ordered Pb$_2$SnSTe$_{0.5}$Se$_{1.5}$ (space group Cm, no. 8)
functional: GGA-PBEsol
ΔE$_{mix}$ vs. P3m1 Pb$_2$SnSTe$_2$ and P3m1 Pb$_2$SnSSe$_2$: 7.961 meV/atom